Calculations on potassium copper niobium nitride (KCuNbN2) (space group #115) with PET-OMat-S (machine-learned potential) yield an elastic stiffness c44 of 4.16 GPa.